Calculations on WPt5 (P4/mmm) (on the lattice of CrPt5) with r2SCAN yield a G_Hill of 95.11 GPa, a VRH Young's modulus of 258.9 GPa, an elastic stiffness coefficient c11 of 456.1 GPa, an elastic stiffness coefficient c12 of 199.5 GPa, an elastic stiffness coefficient c13 of 264.2 GPa and an elastic stiffness coefficient c33 of 433.2 GPa.